* Mo(C6H6)(CO)2 + H2O → MoH(C6H6)(OH)(CO)2 (gas phase, oxidative addition): transition-state theory with Eckart tunneling on ωB97M-V//ωB97X-D3(BJ) (remark: this method missed its lab check on rates; may be far slower at low pressure) common logarithm of the limiting high-pressure reaction probability per collision at 100 °C -9.9, common logarithm of the limiting high-pressure reaction probability per collision at 200 °C -8.7, common logarithm of the limiting high-pressure reaction probability per collision at 300 °C -7.9, common logarithm of the limiting high-pressure reaction probability per collision at 400 °C -7.3
* orthorhombic antimony triselenide, Zr substituting for Sb (Zr_Sb), on the 4c site with 5 Se neighbours at a mean 2.84 Å: DD-RSH-CAM (remark: less sure for a partly filled d or f shell; this method missed its lab check) ε(+/−) − E_v 1.11 eV, E_c − ε(+/−) 0.26 eV
* HfO2(001) (monoclinic, hydroxylated, 7.6 bridging OH/nm²), band of the skeletal bend at Hf bonded to six O (mixed with the Mo-O stretch of O bonded to two Hf and Mo; skeletal bend at Mo bonded to Cl and five O; one mode per cell) at the reacting site before the step O-H* + O-MoO2Cl* → (O)2MoO2* + HCl (earlier: MoO2Cl2 binds at O-H and loses Cl as HCl), 1.1 nm² cell: PBEsol (remark: not checked against measurements; less sure, as it couples to atoms that were held; rough, from few k-points) infrared intensity per cell, sum of the two in-plane polarizations 560 km/mol
* amorphous indium-zinc oxide (1:3 In:Zn), Zn atom (bonded to 4 O at 1.93 to 2.06 Å), defect-free, quenched sample 5: LAK on r2SCAN geometries (remark: such values missed their lab check; a learned potential made the glass) electric quadrupole interaction constant C_Q(⁶⁷Zn) 29.8 MHz
* phosphosilicate glass with one P to eight Si (modelled as Si32P4O74), reaction P=O + H2 → P(H)-OH of one molecule with one P=O bond, at one 1.46 Å bond picked for a low transition state, with the attacked P bonded to 4 O, and the double bond's O to 1 P: r2SCAN+rVV10 (remark: the glass is a bond-switching model; other bonds change too; the highest of 2 saddles; rough, as the saddle's unstable mode wasn't resolved) ZPE correction to the barrier measured from the separated reactants (free gas and empty glass) 0.27 eV
* am-Ga2O3, Ga atom (bonded to 5 O; 3.02 Å from the defect) at an O vacancy holding two H (charge 0; as two H on metals; the missing O was bonded to 3 Ga; nearest metals Ga at 1.6 Å, Ga at 2.0 Å, Ga at 2.1 Å, Ga at 3.0 Å and Ga at 3.6 Å): HSE06 on r2SCAN geometries (remark: such values missed their lab check; a learned potential made the glass) ⁷¹Ga quadrupole coupling constant (C_Q) 21.5 MHz
* ionization equilibrium [Au(NH2OH)(H2O)]⁺ ⇌ H⁺ + [Au(NH2OH)(OH)] in aqueous media, ligand, in any protonation state: hydroxylamine: ωB97M-V/SMD//B3LYP-D4 with 12 explicit outer waters plus a DLPNO-CCSD(T) correction found without them (remark: the same calculation in ωB97M-V/SMD missed its lab check; the method's mean absolute error on like measurements is 1.9 log units) acid ionization constant (pK_a) at 25 °C 5.4
* α-phase Al2O3(0001), bare before modification, O replaced by 2 F, 0.7 per nm², recoil ejection of F from the surface, kick along the outward normal to the F atom, which has 3 F-Al bonds to the surface and lies 2.33 Å below the highest atom, 1.37 nm² cell at 0 K: r2SCAN molecular dynamics (remark: not checked against measurements; from the kinematics of one elastic head-on hit from behind, so not a sputtering threshold) lowest helium ion kinetic energy that can impart the threshold recoil 25.5 eV, lowest neon ion kinetic energy that can impart the threshold recoil 14.7 eV, lowest argon ion kinetic energy that can impart the threshold recoil 16.8 eV, lowest krypton ion kinetic energy that can impart the threshold recoil 24.3 eV, lowest xenon ion kinetic energy that can impart the threshold recoil 33.2 eV, knock-on threshold (incident electron energy) 114 keV
* MoCl5* → MoCl4* + Cl* over Si-terminated Mo3Si(110) in the presence of 5.9 CH3 per nm², 1.35 nm² cell: RPBE//rev-vdW-DF2 (remark: the layer rearranges into a higher form than its reference, and a lower one may exist) transition-state level on the energy profile, with the gas-phase reactant as zero 1.35 eV, coverage-induced shift of the transition-state energy from its clean-surface value, both relative to the gas phase 3.10 eV
* magnesium diffusing along a symmetric Σ3 (111)[1-10] tilt boundary in FCC aluminum: RPBE (remark: the same calculation in r2SCAN missed its lab check) activation energy for diffusion along [1-10] (including any defect formation energy) 1.11 eV, activation energy for diffusion along [11-2] (including any defect formation energy) 1.11 eV, activation energy in the easiest direction minus the bulk value -0.07 eV, ΔQ + E_seg for the direction of lowest activation energy, with ΔQ = Q_gb − Q_bulk -0.10 eV
* Si(100)-(2×1), with one H on each dimer atom, reaction Si-H* + SiH3(NiPr2) → Si-NiPr2* + SiH4 (ligand's swap with surface hydrogen), 1.18 nm² cell: HSE06-D3(BJ)//r2SCAN+rVV10 (remark: its k-points omit Γ, so the gap may be too wide) theoretical E_LUMO − E_HOMO of the thin slab before the step (surface states counted) 2.12 eV, vacuum-aligned highest occupied eigenvalue of the initial slab -5.50 eV, E_LUMO − E_vac of the slab before reaction -3.38 eV, theoretical band gap of the thin slab at the transition state (surface states included) 2.11 eV, theoretical E_LUMO − E_HOMO of the thin slab after the step (surface states counted, any volatile product removed) 2.06 eV, E_HOMO − E_vac of the slab after the reaction step with any gaseous product removed -4.98 eV
* aqueous cleavage of the Si-Si bond of SiH(OSiH3)(SiH3)-SiH3 (a cluster model of silicon's native oxide) by water (helped by H3PO4), 3 further explicit waters, etchant at 1 mol/L, an alternative to the lowest path found, associative path: PBE0-D3(BJ)/SMD//B3LYP-D4 (remark: this method missed its lab check) maximum Gibbs energy rise from the reactants or any minimum to a later transition state at 25 °C 125.1 kJ mol⁻¹
* cubic CuBe [Pm-3m], in tension along [110], other stresses relaxed: PBEsol (remark: past the first instability in r2SCAN) true axial stress σ_t under 7.5% tensile strain 15.4 GPa, true axial stress σ_t under 10% tensile strain 19.5 GPa, true axial stress σ_t under 12.5% tensile strain 23.2 GPa, true axial stress σ_t under 15% tensile strain 26.3 GPa, true axial stress σ_t under 17.5% tensile strain 28.7 GPa, true axial stress σ_t under 20% tensile strain 30.4 GPa
* product complex of the gas-phase protolysis Pt(MeCp)(CH3)3 + CH3C(O)OH → Pt(CH3C(O)O)(CH3)3 + MeCpH, singlet; MeCpH: 1-methylcyclopentadiene: ωB97X-D3(BJ) separation of the hydrogen and carbon atoms between which the reaction forms a bond 1.10 Å, Mayer bond order (MBO) of the H–C bond created during the reaction 0.90
* short-circuited Ir(110)/HfO2(100)/Ir(110) capacitor with a tetragonal (P42/nmc) film, 8 cation planes thick, clamped to the polar phase's lattice, pseudocubic indices, fourfold axis in the plane along the polar phase's long axis, fcc Ir strained to fit the film, abrupt single-domain model, at the wider of its two interfaces: r2SCAN+rVV10 (remark: not checked against measurements; the film reconstructed here) O(film)–Ir(electrode) contacts per unit interface area 7.6 per nm², shortest O(film)–Ir(electrode) distance 1.99 Å, average contact length d_avg from oxygen in the film to iridium in the electrode 2.04 Å, Hf(film)–Ir(electrode) contacts per unit interface area 15.3 per nm², shortest Hf(film)–Ir(electrode) distance 2.78 Å, average contact length d_avg from hafnium in the film to iridium in the electrode 3.15 Å
* thermal ALD of ZrSi2 on Si-terminated ZrSi2(021) (axes c < a < b) from ZrCl4, then SiH2Cl2, doses: 10 Pa for 2 s then 100 Pa for 10 s, with 5 s purges: a mean-field microkinetic model on r2SCAN+rVV10//rev-vdW-DF2 (worse than guessing on published processes) (remark: this model missed its lab check; some by-products' volatility is assumed; saturation is unsure, as dense layers rebuild the surface; no growth of ZrSi2; that may be false, as this functional puts deposition too far uphill) net per-cycle Si growth at 300 °C 0.00 atoms/nm², net per-cycle Zr growth at 300 °C 0.00 atoms/nm², net per-cycle Si growth at 400 °C 0.00 atoms/nm², net per-cycle Zr growth at 400 °C 0.00 atoms/nm²